Compound, Space group, Theory, Result
ZrTi2SnC, "P4/mmm, No. 123", DFT-r2SCAN, Im ε_inter at ħω = 3 eV 17; Im ε_inter at ħω = 5 eV 11
Zr4Al2S, "C2/m, No. 12", DFT-r2SCAN, Im ε_inter at ħω = 3 eV 13; Im ε_inter at ħω = 5 eV 8.0
ZrCrSi, "I4/mmm, No. 139", DFT-r2SCAN, Im ε_inter at ħω = 3 eV 13; Im ε_inter at ħω = 5 eV 9.4
CaMgZn17, R3m, DFT-r2SCAN, Im ε_inter at ħω = 0.5 eV 189; Im ε_inter at ħω = 0.75 eV 101; Im ε_inter at ħω = 1 eV 53; Im ε_inter at ħω = 1.25 eV 38; Im ε_inter at ħω = 1.5 eV 38; Im ε_inter at ħω = 2 eV 34
Mg5Rh6Al, "Immm, No. 71", DFT-r2SCAN, Im ε_inter at ħω = 0.5 eV 43; Im ε_inter at ħω = 0.75 eV 21; Im ε_inter at ħω = 1 eV 13; Im ε_inter at ħω = 1.25 eV 7.9; Im ε_inter at ħω = 1.5 eV 8.9; Im ε_inter at ħω = 2 eV 13
zirconium, "Ibam, No. 72", DFT-r2SCAN, Im ε_inter at ħω = 0.5 eV 67; Im ε_inter at ħω = 0.75 eV 49; Im ε_inter at ħω = 1 eV 40; Im ε_inter at ħω = 1.25 eV 36; Im ε_inter at ħω = 1.5 eV 35; Im ε_inter at ħω = 2 eV 29
Y3Mo2N6, "I4/mmm, No. 139", DFT-r2SCAN, Im ε_inter at ħω = 0.5 eV 39; Im ε_inter at ħω = 0.75 eV 26; Im ε_inter at ħω = 1 eV 15; Im ε_inter at ħω = 1.25 eV 6.3; Im ε_inter at ħω = 1.5 eV 4.5; Im ε_inter at ħω = 2 eV 3.4
ThAs, Fm-3m, r2SCAN+rVV10, Im ε_inter at ħω = 3 eV 6.1; Im ε_inter at ħω = 5 eV 11
Sc5Al2As, "I4/mcm, No. 140", DFT-r2SCAN, Im ε_inter at ħω = 0.5 eV 44; Im ε_inter at ħω = 0.75 eV 33; Im ε_inter at ħω = 1 eV 32; Im ε_inter at ħω = 1.25 eV 33; Im ε_inter at ħω = 1.5 eV 29; Im ε_inter at ħω = 2 eV 15
DyPd2Ga, Pnma, DFT-r2SCAN, Im ε_inter at ħω = 3 eV 12; Im ε_inter at ħω = 5 eV 5.6
Sc2Pt3Si5, "Cmc2_1, No. 36", DFT-r2SCAN, Im ε_inter at ħω = 3 eV 19; Im ε_inter at ħω = 5 eV 9.8
NbMo2B4, "Immm, No. 71", DFT-r2SCAN, Im ε_inter at ħω = 3 eV 12; Im ε_inter at ħω = 5 eV 13
MgTi3, "P-6m2, No. 187", DFT-r2SCAN, Im ε_inter at ħω = 3 eV 16; Im ε_inter at ħω = 5 eV 5.6
Nb3Ru4Zn, "I4/mmm, No. 139", DFT-r2SCAN, Im ε_inter at ħω = 3 eV 31; Im ε_inter at ħω = 5 eV 13
Ca2Zn5Al3, "Ibam, No. 72", DFT-r2SCAN, Im ε_inter at ħω = 3 eV 16; Im ε_inter at ħω = 5 eV 4.6
TlAgBiBr6, P-31c, r2SCAN+rVV10, Im ε_inter at ħω = 3 eV 2.8; Im ε_inter at ħω = 5 eV 6.4
TaRh2Pt6, "P4_2/mnm, No. 136", DFT-r2SCAN, Im ε_inter at ħω = 0.5 eV 112; Im ε_inter at ħω = 0.75 eV 73; Im ε_inter at ħω = 1 eV 56; Im ε_inter at ħω = 1.25 eV 41; Im ε_inter at ħω = 1.5 eV 36; Im ε_inter at ħω = 2 eV 26
ZrTeS, Pm, r2SCAN+rVV10, Im ε_inter at ħω = 0.5 eV 18; Im ε_inter at ħω = 0.75 eV 7.8; Im ε_inter at ħω = 1 eV 7.3; Im ε_inter at ħω = 1.25 eV 8.1; Im ε_inter at ħω = 1.5 eV 7.0; Im ε_inter at ħω = 2 eV 9.5
BaAuIn, P-6m2, DFT-r2SCAN, Im ε_inter at ħω = 0.5 eV 31; Im ε_inter at ħω = 0.75 eV 32; Im ε_inter at ħω = 1 eV 31; Im ε_inter at ħω = 1.25 eV 23; Im ε_inter at ħω = 1.5 eV 16; Im ε_inter at ħω = 2 eV 10
MgCu3Zn9, "C2/m, No. 12", DFT-r2SCAN, Im ε_inter at ħω = 0.5 eV 122; Im ε_inter at ħω = 0.75 eV 106; Im ε_inter at ħω = 1 eV 88; Im ε_inter at ħω = 1.25 eV 55; Im ε_inter at ħω = 1.5 eV 42; Im ε_inter at ħω = 2 eV 23
Ta2Rh5Pt, "Pbam, No. 55", DFT-r2SCAN, Im ε_inter at ħω = 0.5 eV 13; Im ε_inter at ħω = 0.75 eV 22; Im ε_inter at ħω = 1 eV 32; Im ε_inter at ħω = 1.25 eV 33; Im ε_inter at ħω = 1.5 eV 29; Im ε_inter at ħω = 2 eV 39
Cu3Au3Zn2, Immm, DFT-r2SCAN, Im ε_inter at ħω = 3 eV 8.1; Im ε_inter at ħω = 5 eV 4.7
In5Sn2, "C2/m, No. 12", DFT-r2SCAN, Im ε_inter at ħω = 3 eV 6.6; Im ε_inter at ħω = 5 eV 1.3
Mg4Ir2GeSi, P-6m2, DFT-r2SCAN, Im ε_inter at ħω = 0.5 eV 1.8; Im ε_inter at ħω = 0.75 eV 1.3; Im ε_inter at ħω = 1 eV 11; Im ε_inter at ħω = 1.25 eV 16; Im ε_inter at ħω = 1.5 eV 15; Im ε_inter at ħω = 2 eV 13